DFT results

## I3O13TlV2 (Ima2, no. 46)
r²SCAN results
average Bader volume of Tl: 32.0 Å³
average Bader volume of V: 6.5 Å³
average Bader volume of I: 15.2 Å³
average Bader volume of O: 15.0 Å³

## MgScSnZn (Pmmm, no. 47)
r²SCAN results
average Bader volume of Sc: 12.8 Å³
average Bader volume of Mg: 7.1 Å³
average Bader volume of Zn: 25.1 Å³
average Bader volume of Sn: 34.3 Å³

## Br12Ca7S (R-3, no. 148)
r2SCAN+rVV10 results
average Bader volume of Ca: 13.6 Å³
average Bader volume of S: 34.6 Å³
average Bader volume of Br: 41.5 Å³

## MgSeTeZn (R3m, no. 160)
r2SCAN+rVV10 results
average Bader volume of Mg: 7.1 Å³
average Bader volume of Zn: 16.1 Å³
average Bader volume of Te: 43.5 Å³
average Bader volume of Se: 42.5 Å³

## Mg3IrZn8 (R3m)
r²SCAN results
average Bader volume of Mg: 6.1 Å³
average Bader volume of Ir: 25.5 Å³
average Bader volume of Zn: 16.9 Å³

## AuCu2Pt (P4/mmm, no. 123)
r²SCAN results
average Bader volume of Pt: 17.2 Å³
average Bader volume of Cu: 10.5 Å³
average Bader volume of Au: 17.6 Å³

## MgO6RuYb2 (R-3, no. 148)
r²SCAN results
average Bader volume of Yb: 13.0 Å³
average Bader volume of Mg: 4.5 Å³
average Bader volume of Ru: 9.8 Å³
average Bader volume of O: 12.5 Å³

## LaY2Ag4Sn4 (Immm)
r²SCAN results
average Bader volume of La: 24.3 Å³
average Bader volume of Y: 17.5 Å³
average Bader volume of Ag: 22.4 Å³
average Bader volume of Sn: 28.5 Å³

## AuGeMg2 (P4/mmm, no. 123)
r²SCAN results
average Bader volume of Mg: 6.0 Å³
average Bader volume of Au: 31.6 Å³
average Bader volume of Ge: 28.0 Å³

## Ga4La3Ni4 (I-43m, no. 217)
r²SCAN results
average Bader volume of La: 22.9 Å³
average Bader volume of Ni: 15.1 Å³
average Bader volume of Ga: 19.8 Å³

## AlNiPt2 (P4/mmm, no. 123)
r²SCAN results
average Bader volume of Pt: 19.3 Å³
average Bader volume of Ni: 10.6 Å³
average Bader volume of Al: 4.9 Å³

## HfLa2Pt2Sc (Ibam, no. 72)
r²SCAN results
average Bader volume of La: 26.2 Å³
average Bader volume of Sc: 11.8 Å³
average Bader volume of Hf: 15.6 Å³
average Bader volume of Pt: 35.6 Å³

## CsI2Rb (P4/mmm, no. 123)
r2SCAN+rVV10 results
average Bader volume of Cs: 38.6 Å³
average Bader volume of Rb: 30.0 Å³
average Bader volume of I: 54.0 Å³

## AsLa2Te (R-3m, no. 166)
r2SCAN+rVV10 results
average Bader volume of La: 23.9 Å³
average Bader volume of As: 35.8 Å³
average Bader volume of Te: 42.5 Å³

## Au2Ca3Zn4 (C2/m, no. 12)
r²SCAN results
average Bader volume of Ca: 14.2 Å³
average Bader volume of Au: 32.2 Å³
average Bader volume of Zn: 22.2 Å³

## SrBi2Te4 (R-3m)
r2SCAN+rVV10 results
average Bader volume of Sr: 20.3 Å³
average Bader volume of Bi: 27.4 Å³
average Bader volume of Te: 43.8 Å³

## F2HgN2 (C2/m, no. 12)
r2SCAN+rVV10 results
average Bader volume of Hg: 18.2 Å³
average Bader volume of N: 17.3 Å³
average Bader volume of F: 14.5 Å³

## NaTlN (C2/m)
r²SCAN results
average Bader volume of Na: 9.9 Å³
average Bader volume of Tl: 35.1 Å³
average Bader volume of N: 17.9 Å³

## Ba3Zn2 (P4/mbm, no. 127)
r²SCAN results
average Bader volume of Ba: 38.4 Å³
average Bader volume of Zn: 40.8 Å³

## NiRhSb6 (C2/m, no. 12)
r2SCAN+rVV10 results
average Bader volume of Ni: 14.1 Å³
average Bader volume of Rh: 19.7 Å³
average Bader volume of Sb: 26.8 Å³

## Cs3LiSe6U2 (C2/m, no. 12)
r2SCAN+rVV10 results
average Bader volume of Cs: 37.1 Å³
average Bader volume of Li: 4.6 Å³
average Bader volume of U: 21.1 Å³
average Bader volume of Se: 38.1 Å³

## Ba2In3Pt4Sb (P-4m2, no. 115)
r²SCAN results
average Bader volume of Ba: 25.7 Å³
average Bader volume of Pt: 27.3 Å³
average Bader volume of In: 19.8 Å³
average Bader volume of Sb: 24.1 Å³

## Na2TlScI6 (R3)
r2SCAN+rVV10 results
average Bader volume of Na: 10.1 Å³
average Bader volume of Tl: 33.1 Å³
average Bader volume of Sc: 11.5 Å³
average Bader volume of I: 52.4 Å³

## LaCeH4 (P4/mmm)
r²SCAN results
average Bader volume of La: 24.1 Å³
average Bader volume of Ce: 23.3 Å³
average Bader volume of H: 10.2 Å³